Simulation summary

When HCl adsorbed on GaN(10-10), with one NH2 on each top Ga and one H on each top N (coverage 1.01 per nm², reacted: split into Cl (unbound) and H (on N), 1 Cl-H bond opened) is calculated with HSE06-D3//r2SCAN+rVV10 (remark: not checked against measurements; other products may be lower), the energy of reactive adsorption from the gas phase, negative for exothermic adsorption is -1.69 eV.

We ran HSE06-D3//r2SCAN+rVV10 on HBr adsorbed on the amorphous HfO2 surface carrying 6.7 OH per square nanometre (coverage 0.84 per nm², reacted: split into Br (unbound) and H (on O), 1 Br-H bond opened) (remark: not checked against measurements; one small patch, and a learned potential made the glass; other products may be lower) and found that its energy of reactive adsorption from the gas phase, negative for exothermic adsorption is -1.57 eV.

When Cl2 adsorbed on bare Si(100), with buckled dimers (p(2×2)) (coverage 0.85 per nm², reacted: split into 2 × Cl (on Si), 1 Cl-Cl bond opened) is calculated with rev-vdW-DF2//r2SCAN+rVV10 (remark: the same calculation in r2SCAN+rVV10 missed its lab check), the energy of reactive adsorption from the gas phase, negative for exothermic adsorption is -5.21 eV.

When HCl on the AlN(0001) surface with 3/4 ML OH and 1/4 ML H2O on the top Al atoms (coverage 1.00 per nm², reacted: split into Cl (unbound) and H (on O), 1 Cl-H bond opened) is calculated with HSE06-D3//r2SCAN+rVV10 (remark: not checked against measurements; the slab has an unscreened polarization field; the surface is metastable, as it has a lower form; other products may be lower), the energy of reactive adsorption from the gas phase, negative for exothermic adsorption is -0.99 eV.

We ran rev-vdW-DF2//r2SCAN+rVV10 on GaMe3 adsorbed on Ge(100)-(2×1), with one Cl on each dimer atom (coverage 0.78 per nm², reacted: split into GaC2H6Cl (with Cl from the surface, unbound) and CH3 (on Ge), 1 Ga-C bond opened) (remark: not checked against measurements; other products may be lower) and found that its energy of reactive adsorption from the gas phase, negative for exothermic adsorption is -1.35 eV.

We ran r2SCAN+rVV10 on MeSH adsorbed on bare Rh(111) (coverage 1.01 per nm², reacted: split into CH3S (on Rh) and H (on Rh), 1 S-H bond opened) (remark: this method missed its lab check; other products may be lower) and found that its energy of reactive adsorption from the gas phase, negative for exothermic adsorption is -2.77 eV.

We ran r2SCAN+rVV10 on SOCl2 on clean Ru(0001) (coverage 0.99 per nm², reacted: split into SO (on Ru) and 2 × Cl (on Ru), 2 S-Cl bonds opened) (remark: this method missed its lab check) and found that its energy of reactive adsorption from the gas phase, negative for exothermic adsorption is -7.19 eV.

We ran r2SCAN+rVV10 on 1,3-dimethylimidazol-2-ylidene adsorbed on Co(0001), with a full layer of H in fcc hollows (coverage 1.19 per nm², reacted: C5H9N2 (with H from the surface, unbound)) (remark: not checked against measurements; other products may be lower) and found that its energy of reactive adsorption from the gas phase, negative for exothermic adsorption is -1.71 eV.

We ran ωB97M-V//r2SCAN+rVV10 on GaMe3 adsorbed on bare GaAs(110) (coverage 0.74 per nm², reacted: split into GaC2H6 (on As) and CH3 (on Ga), 1 Ga-C bond opened) (remark: the same calculation in r2SCAN+rVV10 missed its lab check; other products may be lower) and found that its energy of reactive adsorption from the gas phase, negative for exothermic adsorption is -1.48 eV.

We ran rev-vdW-DF2 on GeBr4 on clean Cu(111) (coverage 1.14 per nm², reacted: split into GeBr2 (on Cu) and 2 × Br (on Cu), 2 Br-Ge bonds opened) (remark: the same calculation in r2SCAN+rVV10 missed its lab check) and found that its energy of reactive adsorption from the gas phase, negative for exothermic adsorption is -3.47 eV.

We ran ωB97M-V//r2SCAN+rVV10 on H2S on the rutile GeO2 (110) surface, bare (coverage 0.93 per nm², reacted: split into SH (on Ge) and H (on O), 1 S-H bond opened) (remark: not checked against measurements; depends on the slab's thickness) and found that its energy of reactive adsorption from the gas phase, negative for exothermic adsorption is -1.56 eV.

When H2 on clean Pt(111) (coverage 0.94 per nm², reacted: split into 2 × H (on Pt), 1 H-H bond opened) is calculated with vdW-DF2 (remark: the same calculation in r2SCAN+rVV10 missed its lab check; other products may be lower), the energy of reactive adsorption from the gas phase, negative for exothermic adsorption is -0.30 eV.